crystal & symmetry & functional & a-axis resistivity at 300 K [μΩ·cm] & c-axis resistivity at 300 K [μΩ·cm] \\
\hline
Nb$_{4}$CoSi & P4/mcc & r2SCAN meta-GGA & 120 & 80 \\
Ni9Ge2S2 & I-4m2 & r2SCAN meta-GGA & 42 & 180 \\
SrCoB & P4/nmm & r2SCAN meta-GGA & 15 & 36 \\
BaMg$_{2}$InGa & I4mm & r2SCAN meta-GGA & 22 & 14 \\